Calculated properties

TiZrTa₂N₄ [#65] by PBEsol (remark: without LO-TO splitting) → top zone-centre optical mode 579 cm^-1
Zn₃CdSeTe₃ [#25] by r2SCAN → density 5.591 g/cm3, mean nearest-neighbor separation 2.579 Å, unit-cell edge length a 4.331 Å, b 8.620 Å, c-axis length 6.128 Å, avg. NN distance at the Cd site (4 neighbors) 2.738 Å
RhTa [#51] by PBEsol+SOC → electronic density of states near the Fermi level (within about 0.2 eV) 0.941 states/eV per atom, mean Fermi speed 4.031 10⁵ m/s
Rh₂FeHf₃ [#123] by PBEsol → lowest ω_opt(Γ) (< 0 if imaginary) 57.73 cm^-1